Calculated properties

We ran HISS+SOC on SeZr (P6_3/mmc) and found that its calculated bandgap is 0.00 eV.
When L12 CuPd3 is calculated with MEAM (force field), the lowest optical-branch frequency at the BZ center (negative for an imaginary mode) is 116.8 cm^-1.
We ran HSE06 on W on the Nb site (W_Nb) in Ir2MgNb2 (P4/mbm) (1 out of 12) and found that its density of states within about 0.4 eV of the Fermi energy is 0.466 states/eV per atom.
We ran r2SCAN on the (110) surface plane of Ir2Ni (I4/mmm) (9.5 Å thick) and found that its WF is 5.38 eV.
We ran PBEsol on a (100) film of AlBaGaTe4 (ca. 8 Å thick, in the ordered crystal's own setting, outermost Te sites occupied by S) and found that its conduction band minimum below the vacuum level is 3.29 eV.
We ran PET-OMAD-S (machine-learned potential) on Ge on the Si site (Ge_Si) in Ir2Si (Pnma) (1 out of 8) and found that its substitutional energy is 1.16 eV.
When full-Heusler Co2FeIn is calculated with PBEsol, the density of states within about 0.4 eV of the Fermi energy is 0.599 states/eV per atom, the spin polarisation near the Fermi level is -26.08 % and the largest local spin magnetic moment μ_spin is 2.840 μB.
We ran BEEF-vdW on the (100) surface plane of S5Sc5Si (C2/m) (16.5 Å thick) (remark: doubtful: it includes the strain energy of another functional's geometry) and found that its surface energy γ is 1.43 J/m2.
We ran r2SCAN on Zn substituting for Pt in RuPt (C2/m) (1 in 18) and found that its lattice constant a is 4.707 Å, its b is 2.719 Å, its cell length c is 9.132 Å, its ⟨d⟩ from the doped site to its 12 NNs is 2.753 Å and its volume change per atom is -0.355 %.
We ran r2SCAN+rVV10+SOC on P on the Se site (P_Se) (site 1 of 2) in Pb3SSe2 (P-1) (1 out of 8) (remark: doubtful) and found that its substitutional energy is 1.63 eV.
We ran HSE06 on Mg on the Au site (Mg_Au) (next to 2 S) in Au2BaS3SeSi (P1) (doped with 25% magnesium) and found that its calculated maximum bandgap in the neighbourhood of the Fermi energy is 1.299 eV and its calculated energy gap between occupied and unoccupied states is 0.000 eV.
We ran r2SCAN on Fe2MgPd12Zn (I4/mmm) (remark: doubtful: it includes the strain energy of another functional's geometry) and found that its formation energy referenced to the P4/mmm phases of MgFePd6 and ZnFePd6 is 0.979 meV/atom.
We ran HSE06 on the (10-10) surface plane of ScZn2 (P6_3/mmc) (4.5 Å thick) and found that its density of states within about 0.2 eV of the Fermi energy is 0.548 states/eV per atom.
We ran SevenNet-0 (machine-learned potential) on the (110) surface plane of CoFe3Ni (P4mm) (3.5 Å thick) and found that its surface energy γ is 1.74 J/m2.
When InGa2As2Sb (I-4m2) is calculated with r2SCAN+SOC (remark: doubtful: it includes the strain energy of another functional's geometry), the formation energy is -0.33 eV atom⁻¹.
When Al on the Ge site (Al_Ge) in GeNiSr2 (R3m) (1 out of 7) is calculated with r2SCAN, the density of states within about 0.4 eV of the Fermi energy is 0.817 states/eV per atom.